formula	case	method	smallest bond length between C of the adsorbate and Ru of the surface [Å]	smallest bond length between H of the adsorbate and Ru of the surface [Å]	longest intra-adsorbate C-H bond length [Å]	carbon–carbon bond length in the adsorbate [Å]
CH2CH(ads) on CH-precovered Ru(0001) with a CH areal density of 9.8 × 10^14 cm⁻²	periodic surface cell of 1.02 square nanometres	rev-vdW-DF2	2.04	1.91	1.18	1.41